Calculated properties

| Crystal | Space group | System | Theory | Remark | Result |
|---|---|---|---|---|---|
| Cu₂GaBS₄ | I4̄ | V_S defect | r2SCAN with HSE06 band edges | further charges may be stable | zero-phonon line for hole capture in charge state -1 1.84 eV; relaxation energy for hole capture in charge state -1 0.44 eV; mean phonon energy ħω for hole capture at q = -1 27 meV; classical nonradiative hole-trapping barrier (defect charge -1 before capture) 1.13 eV; luminescence peak if a centre of charge -1 captures a hole radiatively 1.40 eV; PL band width W(300 K) for hole capture by the -1 state 0.37 eV |
| NaTa₃O₈ | Ibam | Ta_Na defect | r2SCAN with HSE06 band edges | further charges may be stable | zero-phonon line for hole capture in charge state +3 3.50 eV; relaxation energy for hole capture in charge state +3 1.08 eV; mean phonon energy ħω for hole capture at q = +3 63 meV; lower limit of the Huang-Rhys parameter for hole capture at q = +3 17.0; classical nonradiative hole-trapping barrier (defect charge +3 before capture) 1.37 eV; luminescence peak if a centre of charge +3 captures a hole radiatively 2.43 eV |
| SnTe₃O₈ | Ia3̄ | N_O defect, site 16c at 0.17 0.17 0.17 | r2SCAN with HSE06 band edges | - | ZPL (e⁻ capture at q = 0) 3.14 eV; reorganisation energy λ for electron capture by a centre of charge 0 1.30 eV; average phonon energy ⟨ħω⟩ for electron trapping at a defect of charge 0 46 meV; Huang–Rhys factor S (lower bound, electron capture, q = 0) 28.0; classical CC-diagram barrier to nonradiative electron trapping by a defect of charge 0 0.65 eV; emission maximum assuming radiative electron capture by a center of charge 0 1.84 eV |
| monoclinic aluminium niobate | - | Hᵢ defect | r2SCAN with HSE06 band edges | - | zero-phonon line for hole capture in charge state 0 3.91 eV; relaxation energy for hole capture in charge state 0 0.77 eV; mean phonon energy ħω for hole capture at q = 0 106 meV; lower limit of the Huang-Rhys parameter for hole capture at q = 0 7.3; classical nonradiative hole-trapping barrier (defect charge 0 before capture) 3.21 eV; luminescence peak if a centre of charge 0 captures a hole radiatively 3.14 eV |
| alpha-AgGaO2 | R-3m | interstitial Ga | HSE06 | further charges may be stable | ZPL (e⁻ capture at q = +2) 1.25 eV; reorganisation energy λ for electron capture by a centre of charge +2 0.46 eV; average phonon energy ⟨ħω⟩ for electron trapping at a defect of charge +2 56 meV; Huang–Rhys factor S (lower bound, electron capture, q = +2) 8.2; classical CC-diagram barrier to nonradiative electron trapping by a defect of charge +2 0.34 eV; emission maximum assuming radiative electron capture by a center of charge +2 0.79 eV |
| bridgmanite (magnesium metasilicate) | Pnma | Mg_Si defect | r2SCAN with HSE06 band edges | further charges may be stable | ZPL (e⁻ capture at q = -1) 5.94 eV; reorganisation energy λ for electron capture by a centre of charge -1 1.66 eV; average phonon energy ⟨ħω⟩ for electron trapping at a defect of charge -1 83 meV; Huang–Rhys factor S (lower bound, electron capture, q = -1) 20.0; classical CC-diagram barrier to nonradiative electron trapping by a defect of charge -1 2.75 eV; emission maximum assuming radiative electron capture by a center of charge -1 4.28 eV |
| zinc-blende GeSi | - | Au_Si defect | r2SCAN with HSE06 band edges | further charges may be stable | zero-phonon line for hole capture in charge state -1 0.62 eV; relaxation energy for hole capture in charge state -1 0.15 eV; mean phonon energy ħω for hole capture at q = -1 29 meV; lower limit of the Huang-Rhys parameter for hole capture at q = -1 5.3; classical nonradiative hole-trapping barrier (defect charge -1 before capture) 0.35 eV; luminescence peak if a centre of charge -1 captures a hole radiatively 0.46 eV |
| Al₂GeO₄F₂ | Pnma | V_O defect, site 4c at 0.03 0.25 0.28 | r2SCAN with HSE06 band edges | further charges may be stable | ZPL (e⁻ capture at q = +2) 3.95 eV; reorganisation energy λ for electron capture by a centre of charge +2 2.71 eV; average phonon energy ⟨ħω⟩ for electron trapping at a defect of charge +2 40 meV; Huang–Rhys factor S (lower bound, electron capture, q = +2) 67.5; classical CC-diagram barrier to nonradiative electron trapping by a defect of charge +2 0.14 eV; emission maximum assuming radiative electron capture by a center of charge +2 1.23 eV |
| La2Cu2O2TeS | P4mm | S vacancy | r2SCAN with HSE06 band edges | further charges may be stable | zero-phonon line for hole capture in charge state -2 1.68 eV; relaxation energy for hole capture in charge state -2 0.38 eV; mean phonon energy ħω for hole capture at q = -2 21 meV; lower limit of the Huang-Rhys parameter for hole capture at q = -2 18.4; classical nonradiative hole-trapping barrier (defect charge -2 before capture) 1.10 eV; luminescence peak if a centre of charge -2 captures a hole radiatively 1.30 eV |
| BaMgTe2 | Pnma | N on Te's site, site 4c at 0.13 0.25 0.75 | r2SCAN+rVV10 with HSE06 band edges | - | ZPL (e⁻ capture at q = 0) 1.53 eV; reorganisation energy λ for electron capture by a centre of charge 0 0.54 eV; average phonon energy ⟨ħω⟩ for electron trapping at a defect of charge 0 25 meV; Huang–Rhys factor S (lower bound, electron capture, q = 0) 22.0; classical CC-diagram barrier to nonradiative electron trapping by a defect of charge 0 0.45 eV; emission maximum assuming radiative electron capture by a center of charge 0 0.99 eV |
| Sc₃GaO₆ | R3̄ | Mg_Ga defect, site 3b at 0 0 0.5 | r2SCAN with HSE06 band edges | further charges may be stable | ZPL (e⁻ capture at q = 0) 5.43 eV; reorganisation energy λ for electron capture by a centre of charge 0 1.06 eV; average phonon energy ⟨ħω⟩ for electron trapping at a defect of charge 0 57 meV; Huang–Rhys factor S (lower bound, electron capture, q = 0) 18.5; classical CC-diagram barrier to nonradiative electron trapping by a defect of charge 0 4.47 eV; emission maximum assuming radiative electron capture by a center of charge 0 4.36 eV |
| wurtzite AlN | P63mc | Ta on Al's site | HSE06 | - | zero-phonon line for hole capture in charge state +1 3.31 eV; relaxation energy for hole capture in charge state +1 0.80 eV; mean phonon energy ħω for hole capture at q = +1 86 meV; lower limit of the Huang-Rhys parameter for hole capture at q = +1 9.3; classical nonradiative hole-trapping barrier (defect charge +1 before capture) 1.95 eV; luminescence peak if a centre of charge +1 captures a hole radiatively 2.50 eV |